Calculated properties

With ωB97M-V//ωB97X-D3(BJ), we obtain for the gas-phase dissociation Hf(NMe2)3(OEt) → Hf(NMe2)3 + OEt (remark: not checked against measurements; a structure keeps a stray imaginary mode) an energy required to break the bond at T = 0 K of 5.29 eV.

With PBEsol at r2SCAN's lattice, we obtain for a N-on-Ga antisite defect (N$_\text{Ga}$) in wurtzite gallium(III) nitride (charge +2, Cs symmetry, local vibrational mode: the highest of 7, mainly a stretch of N-N) a ν$_{harm}$ of 1145 cm-1.

Calculations on one Mn atom on free-standing monolayer 1T-HfSe2 with one Se vacancy in the upper face (where it lands from below) with r2SCAN+rVV10 (remark: this method missed its lab check) yield a height above the mid-plane of the sheet of -1.72 Å.

With r2SCAN+rVV10//rev-vdW-DF2, we obtain for the reaction CoCp(CO)2* → Co(cyclo[CCHCHCHCH])(CO)2* + H* on Si-terminated CoSi2(111) precovered with 16.1 Si per nm² (surface cell area 1.49 nm²) (remark: the same calculation in rev-vdW-DF2 missed its lab check on clean surfaces' barriers; the barrier may be too high, as the path starts above the reactants' lowest state; the barrier may be too low, as DFT didn't follow the whole path; it binds differently on the clean surface) a TS energy shift, covered minus clean surface, gas-referenced of 0.91 eV.

Calculations on (cyclopentadienyl)tris(dimethylamido)hafnium adsorbed on a full inhibitor layer of butylamine (bound by BuNH2 → C4H11N*; 1.7 per nm²) on a-Si$_{3}$N$_{4}$ with 4.3 NH$_{2}$/nm² and 4.3 NH/nm² (cell footprint 1.16 nm², gas pressure set to 10 Pa) with transition-state theory on HSE06-D3(BJ)//r2SCAN+rVV10 (remark: not checked against measurements; one patch of a glass that a learned potential made; the slab has a lower form; with estimated vibrations) yield a common logarithm of the fraction of sites occupied by the intact molecule at equilibrium at 250 °C, disregarding reactions of -5.6.

Calculations on CH$_{3}$C(CH)CH$_{3}$* → CH$_{3}$C(C)CH$_{3}$* + H* on Ru(10-15) with harmonic transition-state theory on RPBE//rev-vdW-DF2 yield a log10 of the rate constant of the forward reaction in s⁻¹ at 200 °C of 10.5, a log10 of the rate constant of the forward reaction in s⁻¹ at 300 °C of 10.9, a log10 of the rate constant of the forward reaction in s⁻¹ at 400 °C of 11.3 and a log10 of the backward rate constant in site⁻¹ s⁻¹ at 300 °C and unit coverages of 8.9.

With transition-state theory with Eckart tunneling on PBE0-D3(BJ)//ωB97X-D3(BJ), we obtain for the gas-phase reaction WCl5 + HOSiH2OSiH2OH → W(OSiH2OSiH2OH)Cl4 + HCl (second reactant: a molecular model of a pair of neighbouring silanols; surface modeled: silica) (remark: not checked against measurements; a proton relay through the neighboring OH wasn't searched, and can be far lower; overstated, as the saddle lies below the reactants; strong spin-orbit coupling is left out) a base-10 logarithm of the limiting high-pressure rate constant k$_{∞}$ in cm³ molecule⁻¹ s⁻¹ at 100 °C of -13.5, a base-10 logarithm of the limiting high-pressure rate constant k$_{∞}$ in cm³ molecule⁻¹ s⁻¹ at 200 °C of -14.0, a base-10 logarithm of the limiting high-pressure rate constant k$_{∞}$ in cm³ molecule⁻¹ s⁻¹ at 300 °C of -14.3 and a base-10 logarithm of the limiting high-pressure rate constant k$_{∞}$ in cm³ molecule⁻¹ s⁻¹ at 400 °C of -14.5.

Calculations on dissociation of adsorbed CCCC into 2 adsorbed C2 on the Si-terminated TaSi$_{2}$(10-12) surface with r2SCAN+rVV10//rev-vdW-DF2 (remark: the same calculation in rev-vdW-DF2 missed its lab check) yield a transition-state energy relative to the adsorbed reactant of 1.54 eV.